{"formula": "initial intermediate in aqueous-phase Si–O bond breaking by HF in the Si(OH)₂F–OSiH₃ cluster model of SiO₂", "case": "2 further explicit waters, etchant at 1 mol/L, associative path; at this point: adduct", "xc": "ωB97M-V/SMD//B3LYP-D4", "Wiberg bond order between the central Si and the leaving O": 0.69, "IAO charge on the central Si atom [e]": 1.96, "leaving O atom charge (IAO) [e]": -1.02}
{"formula": "third intermediate in the aqueous cleavage of the Si-O bond of SiF3-OAl(OH)2(H2O) (a cluster model of a silicate of Al) by HF with H3O⁺", "case": "3 further explicit waters, etchant at 1 mol/L, its parts already together, associative path; at this point: adduct", "xc": "ωB97M-V/SMD//B3LYP-D4", "Wiberg bond order between the central Si and the leaving O": 0.47, "IAO charge on the central Si atom [e]": 1.99, "leaving O atom charge (IAO) [e]": -0.85}
{"formula": "the intermediate in the aqueous cleavage of the Si-O bond of Si(CH3)(OH)2-OSiH3 (a cluster model of a low-k organosilicate) by HF", "case": "no further explicit waters, etchant at 1 mol/L, associative path; at this point: adduct", "xc": "ωB97M-V/SMD//B3LYP-D4", "Wiberg bond order between the central Si and the leaving O": 0.58, "IAO charge on the central Si atom [e]": 1.86, "leaving O atom charge (IAO) [e]": -1.05, "Wiberg bond order of the new Si–F bond": 0.49}
{"formula": "first intermediate in the aqueous cleavage of the Si-O bond of Si(CH3)2(OH)-OSiH3 (a cluster model of a low-k organosilicate) by HF with HCl", "case": "3 further explicit waters, etchant at 1 mol/L, its parts already together, associative path; at this point: adduct", "xc": "ωB97M-V/SMD//B3LYP-D4", "Wiberg bond order between the central Si and the leaving O": 0.64, "IAO charge on the central Si atom [e]": 1.71, "leaving O atom charge (IAO) [e]": -0.96, "Wiberg bond order of the new Si–F bond": 0.51}
{"formula": "first transition state in the aqueous cleavage of the Si-O bond of Si(OH)3-OSi(NH2)3 (a cluster model of silicon oxynitride) by water", "case": "3 further explicit waters, in pure water, associative path; at this point: Si-O forms", "xc": "ωB97M-V/SMD//B3LYP-D4", "Wiberg bond order between the central Si and the leaving O": 0.70, "IAO charge on the central Si atom [e]": 1.90, "leaving O atom charge (IAO) [e]": -1.01, "Wiberg bond order of the Si–O bond being formed": 0.22}
{"formula": "second transition state in the aqueous cleavage of the Si-O bond of SiF3-OSiH3 (a cluster model of SiO2) by acetic acid", "case": "3 further explicit waters, etchant at 1 mol/L, associative path; at this point: Si-O forms", "xc": "ωB97M-V/SMD//B3LYP-D4", "Wiberg bond order between the central Si and the leaving O": 0.69, "IAO charge on the central Si atom [e]": 2.01, "leaving O atom charge (IAO) [e]": -1.03, "Wiberg bond order of the Si–O bond being formed": 0.06}
{"formula": "first transition state in the aqueous cleavage of the Si-O bond of Si(CH3)3-OH (a cluster model of a low-k organosilicate) by OH⁻", "case": "3 further explicit waters, etchant at 1 mol/L, associative path; at this point: Si-O forms", "xc": "ωB97M-V/SMD//B3LYP-D4", "Wiberg bond order between the central Si and the leaving O": 0.60, "IAO charge on the central Si atom [e]": 1.55, "leaving O atom charge (IAO) [e]": -0.96, "Wiberg bond order of the Si–O bond being formed": 0.21}
{"formula": "intermediate, acid hydrolysis of Si-O in Si(GeH₃)₃-OH by H₃O⁺ (aq), SiGe cluster model", "case": "3 further explicit waters, etchant at 1 mol/L, associative path; at this point: adduct", "xc": "ωB97M-V/SMD//B3LYP-D4", "Wiberg bond order between the central Si and the leaving O": 0.23, "IAO charge on the central Si atom [e]": 0.51, "leaving O atom charge (IAO) [e]": -0.73}
{"formula": "second transition state in the aqueous cleavage of the Si-O bond of Si(OSiH3)(OH)F-OSiH3 (a cluster model of SiO2) by HF with H3PO4", "case": "3 further explicit waters, etchant at 1 mol/L, its parts already together, associative path; at this point: H transfer", "xc": "ωB97M-V/SMD//B3LYP-D4", "Wiberg bond order between the central Si and the leaving O": 0.46, "IAO charge on the central Si atom [e]": 1.97, "leaving O atom charge (IAO) [e]": -0.90}
{"formula": "second transition state in the aqueous cleavage of the Si-O bond of Si(NH2)3-OSiH3 (a cluster model of silicon oxynitride) by HF2⁻ with NH4⁺", "case": "3 further explicit waters, etchant at 1 mol/L, its parts already together, associative path; at this point: H transfer", "xc": "ωB97M-V/SMD//B3LYP-D4", "Wiberg bond order between the central Si and the leaving O": 0.67, "IAO charge on the central Si atom [e]": 1.82, "leaving O atom charge (IAO) [e]": -1.02}
{"formula": "second transition state in the aqueous cleavage of the Si-O bond of Si(OH)3-OH by water", "case": "4 further explicit waters, in pure water, associative path; at this point: 2 H transfers", "xc": "ωB97M-V/SMD//B3LYP-D4", "Wiberg bond order between the central Si and the leaving O": 0.51, "IAO charge on the central Si atom [e]": 1.87, "leaving O atom charge (IAO) [e]": -0.86}
{"formula": "second transition state in the aqueous cleavage of the Si-O bond of SiF-O at a corner of the cube Si8O12, whose other corners bear H (a cluster model of SiO2) by water", "case": "3 further explicit waters, in pure water, associative path; at this point: Si-O breaks and 2 H transfers", "xc": "ωB97M-V/SMD//B3LYP-D4", "Wiberg bond order between the central Si and the leaving O": 0.38, "IAO charge on the central Si atom [e]": 1.92, "leaving O atom charge (IAO) [e]": -0.92}
{"formula": "first intermediate in the aqueous cleavage of the Si-O bond of Si(C(CH3)3)(OH)2-OSiH3 (a cluster model of a low-k film or a silane's monolayer) by H3PO4", "case": "3 further explicit waters, etchant at 1 mol/L, associative path; at this point: adduct", "xc": "ωB97M-V/SMD//B3LYP-D4", "Wiberg bond order between the central Si and the leaving O": 0.71, "IAO charge on the central Si atom [e]": 1.74, "leaving O atom charge (IAO) [e]": -1.00}
{"formula": "intermediate in the aqueous cleavage of the Si-O bond of Si(CH3)(OH)2-OH (a cluster model of a low-k organosilicate) by water (helped by H3PO4)", "case": "3 further explicit waters, etchant at 1 mol/L, associative path; at this point: adduct", "xc": "ωB97M-V/SMD//B3LYP-D4", "Wiberg bond order between the central Si and the leaving O": 0.36, "IAO charge on the central Si atom [e]": 1.78, "leaving O atom charge (IAO) [e]": -0.69}
{"formula": "fifth transition state in the aqueous cleavage of the Si-O bond of SiF3-OSi(OH)3 (a cluster model of SiO2) by F⁻", "case": "6 further explicit waters, etchant at 1 mol/L, associative path; at this point: Si-O breaks", "xc": "ωB97M-V/SMD//B3LYP-D4", "Wiberg bond order between the central Si and the leaving O": 0.14, "IAO charge on the central Si atom [e]": 2.01, "leaving O atom charge (IAO) [e]": -0.90}
{"formula": "intermediate in the aqueous cleavage of the Si-O bond of Si(CH3)2-O in the ring Si(CH3)2O(SiH2O)3 (a cluster model of a low-k organosilicate) by F⁻", "case": "3 further explicit waters, etchant at 1 mol/L, associative path; at this point: adduct", "xc": "ωB97M-V/SMD//B3LYP-D4", "Wiberg bond order between the central Si and the leaving O": 0.46, "IAO charge on the central Si atom [e]": 1.68, "leaving O atom charge (IAO) [e]": -1.01, "Wiberg bond order of the new Si–F bond": 0.39}